| Compound | Symmetry | Case | Functional | Remark | Result |
|---|---|---|---|---|---|
| Ba2SiSe3S | P21/m | holes | HSE06+SOC | - | Seebeck coefficient at 300 K and a carrier concentration of 1e+18 cm⁻³ 566 μV/K; Seebeck coefficient at 300 K and a carrier concentration of 1e+19 cm⁻³ 369 μV/K; Seebeck coefficient at 300 K and a carrier concentration of 1e+20 cm⁻³ 185 μV/K; Seebeck coefficient at 300 K and a carrier concentration of 1e+21 cm⁻³ 40 μV/K |
| Ba₃O₉Sc₄ | #148 | - | r²SCAN | - | avg. on-site spring constant k of Ba 108 N/m; avg. on-site spring constant k of Sc 267 N/m; avg. on-site spring constant k of O 151 N/m |
| AuF₆Sb | #225 | hole transport | r²SCAN+SOC | The undoped crystal's own electrons and holes change the coefficient by 10 μV/K or more up to 10²⁰ per cm³ at 600 K and up to 10²⁰ at 900 K, and the second set's often at heavier doping and lower temperature too. Those values, of which some even have their sign reversed, hang on the gap, and on giving electrons and holes the same relaxation time. r2SCAN usually makes a gap too narrow. HSE06 gives these bands a gap of 1.70 eV | maximum PF/τ at 300 K 26 ×10¹⁰ W/(m K² s); maximum PF/τ at 600 K 28 ×10¹⁰ W/(m K² s); maximum PF/τ at 900 K 25 ×10¹⁰ W/(m K² s) |
| ClInK₆Te₄ | #186 | - | r²SCAN+rVV10 and r²SCAN | - | wavenumber ν̃ of the most intense IR line 147 cm⁻¹; integrated intensity of the strongest infrared absorption band 447 km/mol; sum of infrared (IR) band intensities 1237 km/mol; highest LO frequency of the IR-active modes 189 cm⁻¹ |
| Ga8SbAs7 | F-43m | - | r²SCAN | - | specific heat at constant volume at 298 K 0.309 kJ/(kg K) |
| AsSr | #189 | for T = 600 K | r²SCAN+rVV10 | - | grain-interior phonon thermal conductivity parallel to a at 100 nm grain size 1.8 W/(m·K); phonon thermal conductivity in the b direction inside one 100 nm grain 1.8 W/(m·K); phonon thermal conductivity in the c direction inside one 100 nm grain 1.8 W/(m·K) |
| Ti3Ni4Bi2Sb2 | I-42m | at 300 K | r²SCAN | - | lattice thermal conductivity 8.1 W/(m·K); κ_lat without phonon-isotope scattering 8.2 W/(m·K); lattice thermal conductivity at a crystallite size of 100 nm 3.9 W/(m·K); lattice contribution to the thermal diffusivity 4.0 mm²/s; CV 2.04 MJ/(m³ K); heat-capacity-weighted mean anharmonic linewidth relative to frequency (%) 0.55 |
| Cl₆CuSr₂ | #14 | for T = 300 K | r²SCAN+rVV10 | - | lattice thermal conductivity 1.0 W/(m·K); κ_lat without phonon-isotope scattering 1.0 W/(m·K); lattice thermal conductivity at a crystallite size of 100 nm 0.83 W/(m·K); lattice contribution to the thermal diffusivity 0.62 mm²/s; CV 1.62 MJ/(m³ K); heat-capacity-weighted mean anharmonic linewidth relative to frequency (%) 5.3 |